Computed values

Ba2SiGeO6 (space group P21) by WC -> direction-averaged hole mass mh (harmonic mean) 4.591 m0
ZnPb2HgS4 (space group P-42m) by LDA -> direction-averaged hole mass mh (harmonic mean) 0.565 m0
ordered Sr0.5Ca1.5NF (space group R-3m, No. 166) by r²SCAN (remark: doubtful) -> direction-averaged hole mass mh (harmonic mean) 2.019 m0
BaAu2O2 (space group I4_1/amd, No. 141) by SCAN+rVV10 -> direction-averaged hole mass mh (harmonic mean) 0.405 m0
MgTiRhTl (space group F-43m, No. 216) by LAK (remark: doubtful) -> direction-averaged hole mass mh (harmonic mean) 0.785 m0
InGeS3 (space group P-31m) by rVV10 -> direction-averaged hole mass mh (harmonic mean) 0.629 m0, modulus of rigidity (Hill average) 24.74 GPa, VRH Young's modulus 63.15 GPa, second-order elastic constant C11 97.49 GPa, second-order elastic constant C12 35.67 GPa
LiRhS2 (space group P-3m1, No. 164) by GGA-PBEsol -> direction-averaged hole mass mh (harmonic mean) 1.144 m0, modulus of rigidity (Hill average) 41.22 GPa, VRH Young's modulus 104.6 GPa, second-order elastic constant C11 176.6 GPa, second-order elastic constant C12 62.91 GPa
Ba2AuAs (space group R-3m, No. 166) by r²SCAN (remark: doubtful) -> direction-averaged hole mass mh (harmonic mean) 1.170 m0
K5H4I (space group Immm, No. 71) by r²SCAN (remark: doubtful) -> direction-averaged hole mass mh (harmonic mean) 4.624 m0
Cs4AuHCl2 (space group P2/m) by TASK (remark: doubtful) -> direction-averaged hole mass mh (harmonic mean) 9.068 m0
InAl6P7 (space group R3m, No. 160) by GGA-PBEsol -> direction-averaged hole mass mh (harmonic mean) 0.387 m0, modulus of rigidity (Hill average) 43.18 GPa, VRH Young's modulus 110.5 GPa, second-order elastic constant C11 149.3 GPa, second-order elastic constant C12 54.85 GPa
Tl2InH3F6 (space group C2/m, No. 12) by GGA-PBEsol -> direction-averaged hole mass mh (harmonic mean) 2.619 m0, max. Γ phonon freq. (computed cell) 1475 cm-1
ScPdAs (space group F-43m) by mBJ -> direction-averaged hole mass mh (harmonic mean) 0.217 m0
NaScIn2Cl6 (space group R3, No. 146) by r²SCAN (remark: doubtful) -> direction-averaged hole mass mh (harmonic mean) 1.514 m0
HfHgS2 (space group P3m1, No. 156) by WC (remark: doubtful: the gap is so narrow that the bands may be inverted) -> direction-averaged hole mass mh (harmonic mean) 0.712 m0
KCuF2 (space group R-3m, No. 166) by mBJ (remark: doubtful) -> direction-averaged hole mass mh (harmonic mean) 5.643 m0
RaMgPH (space group P3m1, No. 156) by mTASK (remark: doubtful) -> direction-averaged hole mass mh (harmonic mean) 0.852 m0
NaInS2 (space group C2, No. 5) by r²SCAN -> direction-averaged hole mass mh (harmonic mean) 0.782 m0
ordered AlP0.2As0.2Sb0.6 (space group R3m, No. 160) by GGA-PBEsol -> direction-averaged hole mass mh (harmonic mean) 0.212 m0, modulus of rigidity (Hill average) 32.71 GPa, VRH Young's modulus 83.22 GPa, second-order elastic constant C11 108.9 GPa, second-order elastic constant C12 37.88 GPa
Ba2MgP2 (space group Cmc2_1, No. 36) by GGA-PBEsol -> direction-averaged hole mass mh (harmonic mean) 0.488 m0, modulus of rigidity (Hill average) 24.68 GPa, VRH Young's modulus 61.71 GPa, Hill-averaged Poisson ratio 0.250, polycrystalline longitudinal elastic wave velocity vl 4.266 km s⁻¹, aggregate shear-wave velocity VS 2.462 km s⁻¹
CsCu3Se2 (space group P-3m1, No. 164) by LDA -> direction-averaged hole mass mh (harmonic mean) 0.560 m0
SrSc2HfO6 (space group P-3m1) by GGA-PBEsol (remark: doubtful) -> direction-averaged hole mass mh (harmonic mean) 1.879 m0
LuGaO3 (space group R32, No. 155) by r2SCAN+D3(BJ)-ATM -> direction-averaged hole mass mh (harmonic mean) 2.059 m0
Cd2Be3S3Se2 (space group Imm2, No. 44) by GGA-PBEsol (remark: doubtful) -> direction-averaged hole mass mh (harmonic mean) 0.408 m0